compound & space group & case & functional & bulk elastic modulus [GPa] \\
\hline
TaScC$_2$ & R$\bar{3}$m & - & SevenNet-0 (machine-learned potential) & 242 \\
ordered Ge$_{0.5}$Sn$_{0.5}$O$_2$ & F$\bar{4}$3m & - & PET-OMat-S (machine-learned potential) & 90 \\
Cu$_4$PtY & F$\bar{4}$3m & - & PET-OMat-S (machine-learned potential) & 126 \\
Pb$_3$Si$_5$ & Pmm2 & - & PET-OMat-S (machine-learned potential) & 49 \\
CaMgO$_2$ & Pmn2$_1$ & - & MACE-MPA-0 (machine-learned potential) & 83 \\
ordered Sc$_{0.5}$In$_{0.5}$N & R$\bar{3}$m & - & DFT-PBE & 179 \\
HfTiCN & I$\bar{4}$m2 & - & SevenNet-0 (machine-learned potential) & 267 \\
Al$_2$RhIr & P4/mmm & - & PET-OMat-S (machine-learned potential) & 209 \\
Ni$_3$PtSi$_8$ & P4/mmm & - & SevenNet-l3i5 (machine-learned potential) & 164 \\
ordered InP$_{0.5}$Sb$_{0.5}$ & P$\bar{4}$m2 & - & DFT-PBEsol & 52 \\
NiPd$_2$PtSi$_2$ & P3m1 & - & PET-OMat-S (machine-learned potential) & 153 \\
GeSi7 & Pm & on the lattice of PbSi7 & DFT-PBEsol & 64 \\